DFT results

AlPt₆Ta [P4/mmm, No. 123] | DFT-HSE06 | electronic DOS in a window of about ±0.2 eV centered on the Fermi energy 0.116 states/eV per atom | G_VRH 111.0 GPa | Hill-averaged Young's modulus 292.0 GPa | elastic stiffness c11 376.6 GPa | elastic stiffness c12 214.8 GPa | elastic stiffness c13 204.3 GPa
CV₂ [P-3m1, No. 164], uniaxially strained by +3% along [0001], zero transverse strain | DFT-r2SCAN | electronic DOS in a window of about ±0.2 eV centered on the Fermi energy 0.394 states/eV per atom | mean Fermi velocity ⟨v_F⟩ 2.304 10⁵ m/s | strain energy per atom 13.52 meV/atom | uniaxial stress (tension positive) 12.99 GPa
AsBa₂ [I4/mmm, No. 139], -1.5% isotropic strain within the (100) plane | DFT-HSE06 | electronic DOS in a window of about ±0.2 eV centered on the Fermi energy 0.393 states/eV per atom | strain energy per atom 4.294 meV/atom | average in-plane normal stress (+ tensile, − compressive) -1.145 GPa
Au₂MgMnN₂Ni₄ [I4/mmm, No. 139], -3% isotropic strain within the (100) plane | HSE03 (remark: not the ground state) | electronic DOS in a window of about ±0.2 eV centered on the Fermi energy 0.155 states/eV per atom | spin polarization P close to the Fermi level -18.14 % | largest atomic spin magnetic moment 3.397 Bohr magnetons
ScInCdAl [Pmmm] | WC | electronic DOS in a window of about ±0.2 eV centered on the Fermi energy 0.355 states/eV per atom
NNb₂Ti [P4/nmm, No. 129] | HSE12s | electronic DOS in a window of about ±0.2 eV centered on the Fermi energy 0.508 states/eV per atom
Pb2Si3Ge5 [R3m] | DFT-PBEsol | electronic DOS in a window of about ±0.2 eV centered on the Fermi energy 0.154 states/eV per atom
AlC₂STi₄ [P-6m2, No. 187] | WC | electronic DOS in a window of about ±0.2 eV centered on the Fermi energy 0.291 states/eV per atom
Hf2Ti3N4 [P-3m1] | DFT-HSE06 | electronic DOS in a window of about ±0.2 eV centered on the Fermi energy 0.332 states/eV per atom
Hf₂SSe₂Te [P3m1, No. 156] | r2SCAN+rVV10 | electronic DOS in a window of about ±0.2 eV centered on the Fermi energy 0.130 states/eV per atom
Zn4SSe2Te [R3m] | DFT-HSE06 | electronic DOS in a window of about ±0.2 eV centered on the Fermi energy 0.127 states/eV per atom
LuCo4Au [F-43m] | WC (remark: doubtful) | electronic DOS in a window of about ±0.2 eV centered on the Fermi energy 1.338 states/eV per atom
CrMn2Ni [Fm-3m] | DFT (LDA) (remark: doubtful) | electronic DOS in a window of about ±0.2 eV centered on the Fermi energy 1.328 states/eV per atom | mean Fermi velocity ⟨v_F⟩ 1.845 10⁵ m/s | spin polarization P close to the Fermi level -48.42 % | largest atomic spin magnetic moment 1.874 Bohr magnetons
AgPd₂Zn [Fm-3m, No. 225], at 16 GPa | rSCAN | electronic DOS in a window of about ±0.2 eV centered on the Fermi energy 0.159 states/eV per atom | mean Fermi velocity ⟨v_F⟩ 10.80 10⁵ m/s
Cu3Au-type Cu₃Pt, ε_[110] = +2%, uniaxial | r2SCAN+rVV10 | electronic DOS in a window of about ±0.2 eV centered on the Fermi energy 0.438 states/eV per atom | mean Fermi velocity ⟨v_F⟩ 6.035 10⁵ m/s
ZrAlC [P4/nmm] | TM | electronic DOS in a window of about ±0.2 eV centered on the Fermi energy 0.326 states/eV per atom